First-principles data

scalar-relativistic ωB97M-V run on pair of neutral Se and Cs atoms in vacuum, lowest-energy electronic solution found, vs. two non-interacting atoms (remark: not checked against measurements) finished: interaction energy (0.3 Å apart) = 10864.5 eV, interaction energy (0.35 Å apart) = 7401.3 eV, interaction energy (0.4 Å apart) = 5123.6 eV, interaction energy (0.45 Å apart) = 3617.7 eV, interaction energy (0.5 Å apart) = 2647.7 eV, interaction energy (0.6 Å apart) = 1523.9 eV
r²SCAN run on amorphous In-Ga-Zn-O (In:Ga:Zn = 2:1:1), O atom (bonded to 1 In, 1 Ga and 1 Zn; to 1 In, 1 Ga and 2 Zn without the defect; 2.57 Å from the defect) at an O vacancy holding one H (charge -1; as H on metal; the missing O was bonded to 2 In and 2 Zn; nearest metals Zn at 1.5 Å, In at 2.1 Å, In at 2.2 Å, Zn at 2.4 Å and In at 3.4 Å) (remark: such values missed their lab check; a learned potential made the glass; it may ionize in a larger cell; metals trap two of the electrons, and in HSE06 such forms are almost never as stable as charge +1) finished: quadrupole coupling C_Q of ¹⁷O = 5.69 MHz, field-gradient asymmetry η = 0.17
harmonic transition-state theory on rev-vdW-DF2 run on the reaction HCO* → CH* + O* on Rh(211) (remark: this method missed its lab check on barriers) finished: log10 of the forward rate constant in s⁻¹ (200 °C) = 5.6, log10 of the forward rate constant in s⁻¹ (300 °C) = 6.9, log10 of the forward rate constant in s⁻¹ (400 °C) = 7.8, log10 of the backward rate constant in s⁻¹ (300 °C, per site at unit coverages) = 3.2
B2GP-PLYP-D3(BJ)//ωB97X-D3(BJ) run on gas-phase dissociative ionization e⁻ + PCl2(OSiMe3) → PCl2⁺ + OSiMe3 + 2 e⁻ (remark: not checked against measurements) finished: thermochemical threshold energy at 0 K = 13.06 eV
PBE0-D3(BJ)//ωB97X-D3(BJ) run on gaseous α-terpinene, name: 1-isopropyl-4-methyl-1,3-cyclohexadiene finished: vertical ionization energy = 7.40 eV, adiabatic ionization energy = 7.11 eV
PBE0-D3(BJ) run on gas-phase reaction GeCl2(OMe2) → GeCl2 + Me2O finished: Ge-O distance to the leaving ligand in the reactant = 2.210 Å, total Wiberg-Mayer bond order to the leaving ligand = 0.33, relaxed force constant of the bond that breaks = 45 N/m, Bader charge on the leaving ligand in the reactant = 0.06 e, electronic dissociation energy to unrelaxed fragments = 75 kJ/mol
r²SCAN run on amorphous In-Zn oxide (In:Zn = 1:3), O atom (bonded to 1 In and 3 Zn; to 4 Zn without the defect; 2.29 Å from the defect) at an O vacancy (charge 0; the missing O was bonded to 1 In and 3 Zn; nearest metals Zn at 1.8 Å, Zn at 1.8 Å, Zn at 1.8 Å, In at 2.2 Å and Zn at 3.1 Å) (remark: such values missed their lab check; a learned potential made the glass; includes a lasting rearrangement of the glass) finished: quadrupole coupling C_Q of ¹⁷O = 1.77 MHz, field-gradient asymmetry η = 0.73
HSE run on zincite (ZnO), Mn_Zn center, charge +2, spin 3/2, about Cs symmetry, nucleus: Zn with 4 O at 1.93 to 2.04 Å, 3.33 Å from the atom with the most spin, mean of 2 alike (remark: the isotropic part lacks core polarization) finished: principal ⁶⁷Zn hyperfine value (smallest in size) = 1.77 MHz, principal ⁶⁷Zn hyperfine value (middle in size) = 2.04 MHz, principal ⁶⁷Zn hyperfine value (largest in size) = 2.90 MHz
PBEsol on r2SCAN+rVV10 geometries run on La on the Hf sublattice at the 180° domain boundary on (010) in polar orthorhombic HfO2 (Pca2_1, No. 29), with the tetragonal pattern kept and the polar layers in register, at -1% biaxial strain across the polar axis, charge -1, defect at (0, 0, 0) of the non-polar parent's cell, one defect per 53 Å² of wall (remark: not checked against measurements; uncorrected for its images' field, which can attract the wall) finished: size of its energy difference between the two domains = 0.000 eV
r2SCAN on r2SCAN+rVV10 geometries run on fluorinated m-HfO2(-111) at a coverage of 18.3 F atoms nm⁻², surface Hf atom (bonded to 3 O and 4 F, and to O of the adsorbate; 2.1 Å below the adsorbate-free surface's top heavy atom) beside intact adsorbed HCOOH, at a coverage of 0.76/nm² (remark: the surface is metastable, as it has a lower form; a bond of the surface opens) finished: Bader charge of Hf (ground state) = 2.74 e, Bader charge of Hf (with the core hole, counting its charge) = 2.92 e
HSE run on Si monovacancy near the interface between Si4O5N2 and Si(001), 5.0 Å from interface 2 into the Si, bonded to 4 Si atoms (remark: one site in one model; the defect moves or rebonds away from this site) finished: net spin moment (charge state -1) = 1 μB, shortest distance across the vacancy, Si-Si (charge state -1) = 2.34 Å, largest Hirshfeld spin of one atom, on Si (charge state -1) = 0.23 μB
r2SCAN+rVV10 run on beryllium-doped Hf0.5Zr0.5O2, monoclinic P21/c polymorph, 6.25% cation-site substitution, 3.12% of O sites vacant as compensation, 0 GPa, Hf15Zr15Be2O62 quasirandom supercell, single configuration finished: mean Bader charge of Be = 1.76 e, mean Bader charge of Hf = 2.72 e, mean Bader charge of Zr = 2.68 e, mean Bader charge of O = -1.36 e
GGA-PBEsol run on clean Si(111)-2×2 with adatoms, band of the Si-Cl stretch of Cl bonded to Si (2 modes per cell) at the reacting site after the step SiH2Cl2(g) → SiH2Cl* + Cl* (at an adatom and the nearest rest atom (bare Si and bare Si)), 1.5 nm² cell (remark: the product may have lower forms) finished: harmonic wavenumber (intensity-weighted mean) = 527 cm-1
GGA-PBEsol run on Cu(111) (clean), band of the umbrella of CH3 bonded to C (one mode per cell) at the reacting site after the step EtSH → SEt* + H* (EtSH dissociates at a bond to H), cell area 0.9 nm² (remark: such values missed their lab check in r2SCAN+rVV10; the product may have lower forms) finished: harmonic wavenumber = 1327 cm-1
r2SCAN on r2SCAN+rVV10 geometries run on Sc_Al + V_N complex at the (21-30)-plane 180° domain wall in wurtzite AlN, array of kinks spaced 2.5 cells apart on an IDB*, wall moves as the kinks move, defect of charge +1 with its members at (0.333, 0.667, 0) and (-0.333, 0.333, 0) of the non-polar parent cell, wall area 82 Å²/defect (remark: not checked against measurements; uncorrected for its images' field, which can attract the wall) finished: binding energy to the wall (positive if they attract) = 0.312 eV, size of its energy difference between the two domains = 0.000 eV
CCSD(T)//ωB97X-D3(BJ) run on dissociation of PH(NH2) into P(NH2) and H in the gas phase (remark: not checked against measurements; a structure keeps a stray imaginary mode; a ground state's spin is unsure) finished: bond dissociation energy at 0 K = 3.22 eV